DFT results

MgAl2SiO6 (R3, #146); r2SCAN meta-GGA; volume per atom 8.5 Å^3/atom
Cs6Cu2Si2Te7Se (Cm, #8); DD-r2SCANH with spin-orbit coupling; theoretical band gap Eg 2.57 eV
AgGaSnSiP4 (I-4), temperature: 300, grain: 50; r2SCAN meta-GGA; lattice thermal conductivity along [001] at 300 K obtained by solving the BTE with r2SCAN force constants 14.17 W m-1 K-1; κL/κL,bulk for a grain size of 50 nm (r2SCAN, 300 K) 22 %
CuSiP2 (I-42d, #122), spin-orbit: if heavy; linear response in r2SCAN; electron-phonon coupling constant λ 0.67
yttrium cobalt tin antimonide (YCo4Sn3Sb9) (R3, #146); r2SCAN+rVV10; theoretical Eg (direct) 0.45 eV
Cu2PdO3 (C2/c), temperature: 300; r2SCAN+U (remark: without scattering by spins); largest eigenvalue of κ_lat (r2SCAN+U, phonon BTE, T = 300 K) 61.23 W m-1 K-1; r2SCAN+U BTE mean phonon thermal conductivity at 300 K neglecting phonon-isotope scattering 57.68 W m-1 K-1; BTE-calculated LTC along the a axis at 300 K using r2SCAN+U 59.62 W m-1 K-1; b-axis lattice thermal conductivity κl at T = 300 K from Boltzmann transport theory at the r²SCAN+U level 55.64 W m-1 K-1; κL along c at 300 K (r2SCAN+U, phonon BTE) 58.07 W m-1 K-1
Al4GeSe3S (P1, #1), temperature: 300; r2SCAN+rVV10; lattice thermal conductivity along the most conductive direction at 300 K (BTE, r2SCAN) 15.77 W m-1 K-1; κL (avg., isotopically pure, 300 K, r2SCAN-BTE) 15.19 W m-1 K-1; r2SCAN BTE 4ph share of heat-carrying phonon scattering at T = 300 K 6.3 %; phonon mean free path at which the normalized cumulative κL reaches 0.5 (BTE with r2SCAN, T = 300 K) 186.9 nm; a-axis lattice thermal conductivity at 300 K (r2SCAN, phonon BTE) 14.46 W m-1 K-1; κL along b at 300 K (r2SCAN, phonon BTE) 15.64 W m-1 K-1
CdZnGe2As4 (I-4, #82), wavelength: 850, thickness: 800, diameter: 10, bias: 2.8, gap: HSE06, bands: hse06; a photodiode's simulation (drift-diffusion, with HSE06's gap and carriers and r2SCAN+rVV10's spectrum); photodetector bandwidth 95.52 GHz; QE (λ = 850 nm) 96 %; bandwidth × quantum efficiency 91.90 GHz; photodiode saturation current density 35510.2 A/cm²
La4SbO3SeF (P2, #3); r2SCAN meta-GGA; E_form -3.22 eV atom⁻¹
Mg2Ti3O8 (Pmn21), gap: HSE06, wavelength: 589, thickness: 500; r2SCAN with independent particles and HSE06's gap, where absorption reaches 1 per μm (remark: by direct transitions alone, 0.27 eV above the indirect gap); photon energy at α = 1 × 10⁴ cm⁻¹ 4.72 eV
hafnium titanium nitride (HfTi3N5) (Cmcm, #63); DFT (PBEsol); calculated density 7.26 g/cm³; energy relative to competing phases 16 meV per atom; N(EF) 0.28 per eV per atom
TlZn2AuTe4 (I-42m), (100) surface; r2SCAN meta-GGA (remark: perhaps lowered by a distortion); specific surface energy 0.25 J m-2
CaCo2Zn2 (I4/mmm); r2SCAN meta-GGA; E_form 0.10 eV atom⁻¹
nickel copper silicide (NiCuSi4) (P4/mmm, #123), spin-orbit: if heavy; r2SCAN meta-GGA; α²F-weighted log-average phonon energy from r2SCAN, including any correction for SOC 13.0 meV; London magnetic penetration depth of the defect-free crystal (r2SCAN plus any SOC correction) 39 nm; clean-limit coherence length (r2SCAN, with any SOC correction) 303 nm; relative width of the superconducting gap distribution on the Fermi surface in r2SCAN, with any spin-orbit coupling correction 43 %; electron–phonon coupling constant times mean square phonon energy (r2SCAN, including any spin–orbit correction) 271 meV²
sodium niobium oxide (Na3NbO4) (C2/m, #12); r2SCAN+rVV10; calculated density 3.93 g/cm³; energy relative to competing phases -113 meV per atom; atomization energy per atom 5.17 eV atom⁻¹; vs lab value: density = 3.84 g/cm³ (monoclinic)
CaAlBS4 (Ama2); r2SCAN meta-GGA; magnetization M 0.00 μ_B/atom